Simulation summary

Formula, Space group, lab value, Functional, Remark, Result
AgK3Se4, Immm, -, HSE, -, computed smallest direct gap 1.35 eV; computed energy gap including spin-orbit interaction 0.09 eV; computed smallest same-k valence-to-conduction gap with SOC 1.34 eV
B2EuO6Ti, R-3, -, r²SCAN, -, zz component of the O electric-field-gradient tensor in its principal axis system 5.41 ×10²¹ V/m²; oxygen electric field gradient (EFG) asymmetry parameter 0.98; magnitude of e²qQ/h at the O site 3.35 MHz; highest NQR transition frequency for O 0.889 MHz
CrO4Sr2, P21/c, -, r²SCAN+U, -, mean atoms-in-molecules (AIM) charge on Sr 1.62 e; mean atoms-in-molecules (AIM) charge on Cr 1.91 e; mean atoms-in-molecules (AIM) charge on O -1.29 e
C5H4N2O5Sr, P21/c, -, r²SCAN+rVV10, -, nearest-neighbour bond length d(Sr–O) 2.51 Å
FeMoNi6, P4/mmm, -, r²SCAN, -, nearest-neighbour bond length d(Fe–Ni) 2.50 Å; NN Ni–Ni separation 2.50 Å; nearest-neighbour bond length d(Mo–Ni) 2.51 Å
C2H5BrN6PbS, P21/c, -, r²SCAN shifted to the HSE06 gap + SOC, -, refractive index at 17° from [001] at a wavelength of 589 nm 2.03; real part of the refractive index for E ∥ b at 589 nm 2.10; 589 nm refractive index along an indicatrix axis inclined at 33° to a 2.12
Al3Ca2MgPt2, Cm, -, r²SCAN, "metallic, and in good metals electrons carry most of the heat", bulk-to-shear modulus ratio 1.69; longitudinal wave speed cL 4.38 km s⁻¹; shear wave velocity 2.52 km s⁻¹; vm 2.80 km s⁻¹; θD 304 K; minimum lattice thermal conductivity κ_min 0.70 W/m-K
CaLaPd2Cu2, P-3m1, -, r²SCAN, -, zz component of the Cu electric-field-gradient tensor in its principal axis system 5.12 ×10²¹ V/m²; copper electric field gradient (EFG) asymmetry parameter 0.00; magnitude of e²qQ/h at the Cu site 27.2 MHz; highest NQR transition frequency for Cu 13.6 MHz
NbRhTaTi, P4mm, -, r²SCAN, -, total DOS at the Fermi energy calculated with SOC 0.61 per eV per atom; cohesive energy per atom with spin-orbit coupling (SOC) 6.32 eV atom⁻¹
Mn3Pd7Cu2, Fmmm, -, r²SCAN, -, zz component of the Cu electric-field-gradient tensor in its principal axis system -1.72 ×10²¹ V/m²; copper electric field gradient (EFG) asymmetry parameter 0.14; magnitude of e²qQ/h at the Cu site 9.12 MHz; highest NQR transition frequency for Cu 4.58 MHz
Al6Ga12Mg, R-3m, -, r²SCAN, -, 450 nm reflectance 83 %; 550 nm reflectance 85 %; 633 nm reflectance 85 %; 650 nm reflectance 85 %
RbHSO4, P21/c, "density = 2.9 g/cm³ (monoclinic, 298 K)", r²SCAN, -, shear modulus G 8.2 GPa; Young's modulus 21.6 GPa; Poisson ratio (ν) 0.32; calculated density 2.95 g/cm³; modulus of hydrostatic compression 17.4 GPa; A^U 4.1